Computed values

With HSE06, we obtain for an O vacancy with added H near the interface of amorphous La2O3 on amorphous SiO2 (3.1 Å into the amorphous La2O3 from interface 1) (remark: one site in one model; a lower structure may be missing; the passivant doesn't stay bonded at the defect; includes a wider rearrangement of the stack; not checked against measurements) a binding energy versus interstitial H 5.5 Å into amorphous La2O3, positive if bound, p-type limit with E_F at the a-La2O3 VBM of -0.16 eV and a H binding energy relative to interstitial H 5.5 Å into a-La2O3, positive if bound, E_F at midgap of a-La2O3 of 0.10 eV.